Computed values

At the r²SCAN+U+rVV10 level, triclinic Co2MnO6 (P-1, no. 2) shows a density-of-states mass md* for holes of 5.1 mₑ, an effective density of states for holes at T = 300 K of 2.9e+20 cm^-3 and an energy offset ΔE to the next same-spin valence band of 0.13 eV.
According to r²SCAN+U, monoclinic K4GdNp3O12 (C2/m, no. 12) has a V/N of 15.7 Å³/atom.